trigonal HfSeTe (P3̄m1), with the lattice vectors of MoSeTe by PBE+D3(BJ) → density of states within about 0.2 eV of the Fermi energy 0.762 states/eV per atom